First-principles data

When tetragonal RbSrTaO$_4$ (rubidium strontium tantalum oxide) (P4/nmm, tetragonal) is calculated with hybrid DFT (HSE06), the volume per atom is 16 Å^3/atom.

We ran DFT (r2SCAN) on Tl3CuMn2S4 (Cm) and found that its volume per atom is 25 Å^3/atom.

When tetragonal KMn$_4$Sb$_2$As (P4/mmm, tetragonal) is calculated with DFT-PBE, the volume per atom is 23 Å^3/atom.

We ran r²SCAN+rVV10 on monoclinic VP$_4$ (vanadium phosphide) (C2/c, monoclinic) and found that its volume per atom is 16 Å^3/atom.